{"formula": "CuNiO2", "sg": "I4122", "xc": "DFT-PBEsol", "near-Fermi-level density of states (DOS, window half-width ≈ 0.2 eV) [states/eV per atom]": 0.670}
{"formula": "FePtNi4", "sg": "Cmmm", "case": "biaxially strained by +4.5% in the (100) plane", "xc": "PBEsol+DMFT", "highest long-lived on-site d-electron moment in the paramagnetic (PM) phase [μ_B]": 2.696, "largest equal-time local magnetic moment of any d shell [μ_B]": 2.879}